Calculated properties

PET-OMat-S (machine-learned potential) predicts that trigonal ZrTiVN3 in P3m1, #156 has an E_form of -1.49 eV per atom.
DFT-PBEsol predicts that tetragonal SnGeAs2 in I-42d, #122 has an E_form of 0.14 eV per atom.